At the PBEsol (partly with r2SCAN force constants) + T-matrix and Boltzmann transport level, Mn at an interstitial site in beta-SiC (charge state +2, 5 unpaired electrons, free-carrier scattering neglected, defect concentration 1 × 10²⁰ cm⁻³) (remark: the same calculation in r2SCAN missed its lab check on dopants that give free carriers; the defect's scattering is probably a little low; leaves out scattering by the defect's spin or reorientation; may not be converged in the phonon mesh) shows a lattice thermal conductivity at 200 K of 310 W/(m K), a lattice thermal conductivity at 400 K of 162 W/(m K) and a lattice thermal conductivity at 600 K of 115 W/(m K).